First-principles data

We ran r2SCAN on Ru_Al at the Σ5(310)[001] STGB in RuAl (CsCl structure) (solute concentration per unit boundary area: 3.55 nm⁻²) and found that its nearest-neighbour Ru–Al spacing (minimum) is 2.41 Å, its d_min(Ru-Ru) is 2.58 Å, its Bader charge of the Ru solute is -0.78 e and its normal expansion relative to the clean grain boundary is -0.01 Å.